{"formula": "Mo(110), with half a layer of O in threefold hollows (2×1)", "case": "surface O atom (bonded to 3 Mo, and to Si of the adsorbate; 0.1 Å above the adsorbate-free surface's top heavy atom) beside intact adsorbed SiMe2(NMe2)2, coverage 0.89 per nm²", "xc": "r2SCAN ΔSCF on r2SCAN+rVV10 geometries", "remark": "its lab check passed, but had no case like this", "core-level O 1s binding energy (from the Fermi level, calibrated to one measured line) [eV]": 530.87}
{"formula": "the gas-phase dissociative ionization e⁻ + ZrHF2 → ZrHF + F⁺ + 2 e⁻", "xc": "B2GP-PLYP-D3(BJ)//ωB97X-D3(BJ)", "remark": "not checked against measurements", "thermochemical threshold energy at 0 K [eV]": 24.34}
{"formula": "C40 TaSi2(0001) / 7 atomic planes of N-terminated rock-salt TiN(111) / C40 TaSi2(0001) junction", "case": "layers given from bottom to top, coincidence supercell of 3:7:3 surface cells, strain ≤ 3%, close-packed directions rotated by 17° then 17° from one crystal to the next", "xc": "RPBE", "remark": "the same calculation in r2SCAN missed its lab check; an idealized interface", "work of adhesion (between the TiN and the upper TaSi2) [J/m²]": 2.13}
{"formula": "amorphous 3:1:1 indium-gallium-zinc oxide", "case": "Zn atom (bonded to 3 O; to 4 O without the defect; 2.67 Å from the defect) at an O vacancy holding two H (charge +2; as one H on metal and a hydroxyl; the missing O was bonded to 2 In and 2 Zn; nearest metals In at 2.0 Å, Zn at 2.2 Å, In at 2.4 Å, Zn at 2.7 Å and Zn at 3.1 Å)", "xc": "r2SCAN", "remark": "such values missed their lab check; a learned potential made the glass", "quadrupole coupling C_Q of ⁶⁷Zn [MHz]": 50.9, "field-gradient asymmetry η": 0.46}